Compound, Theory, Remark, lg(k_des/s⁻¹) at T = 200 °C, lg(k_des/s⁻¹) at T = 300 °C, lg(k_des/s⁻¹) at T = 400 °C
Mo(PF3)6 on the Si-terminated (110) surface of Mo3Si, detailed balance with unit sticking on optB88-vdW//rev-vdW-DF2, the same calculation in rev-vdW-DF2 missed its lab check on binding energies, 11.5, 12.6, 13.4
CH3CH2CH2CH3 on the Al-terminated (100) surface of RuAl, detailed balance with unit sticking on rev-vdW-DF2, this method missed its lab check on binding energies, 11.9, 12.5, 12.8